* O vacancy near the amorphous Al2O3/amorphous InGa3Zn2O8 interface, 0.3 Å into the amorphous InGa3Zn2O8 from interface 1, at a site bonded to 1 Al + 1 Ga + 1 Zn: HSE06 hybrid DFT (remark: one site in one model; one charge is only metastable; the glass itself may hold the carrier; includes a wider rearrangement of the stack; not converged with the cell's size; a lower structure may be missing; this method missed its lab check) (+2/+1) charge transition level above the VBM of amorphous InGa3Zn2O8 3.70 eV, separation between the amorphous InGa3Zn2O8 conduction-band edge and the +2/+1 trap level, E_C − E_t -0.84 eV, (+2/+1) charge transition level above the VBM of amorphous Al2O3 3.44 eV, separation between the amorphous Al2O3 conduction-band edge and the +2/+1 trap level, E_C − E_t 2.00 eV, (+2/0) charge transition level above the VBM of amorphous InGa3Zn2O8 2.92 eV, separation between the amorphous InGa3Zn2O8 conduction-band edge and the +2/0 trap level, E_C − E_t -0.06 eV
* extra H atom at an interstitial site near the amorphous HfO2/amorphous InGa3Zn2O8 interface, 1.1 Å into the amorphous InGa3Zn2O8 from interface 1, bonded to 1 O at charge +1, bonded to 2 Zn at charge -1: TASK (remark: one site in one model; one charge is only metastable; the glass itself may hold the carrier; the same calculation in HSE06 missed its lab check) (+1/-1) charge transition level above the VBM of amorphous InGa3Zn2O8 2.91 eV